First-principles data

Formula; Space group; System; Functional; Result
S₃TeZn₄; R3m, rhombohedral; ε_[0001] = -4.5%, uniaxial; r2SCAN; calculated band-gap energy 0.97 eV
CF₂La₂; P3̄m1, trigonal; -; PBEsol; minimum optical phonon frequency ω_min at the Γ point (imaginary modes negative) 92.63 cm-1
Au₂CdGeS₂Se₂; P1, triclinic; -; HSE06; minimum optical phonon frequency ω_min at the Γ point (imaginary modes negative) 39.51 cm-1
CaCs₂Mg₂S₄; C2/m, monoclinic; -; PBEsol; static dielectric constant 9.3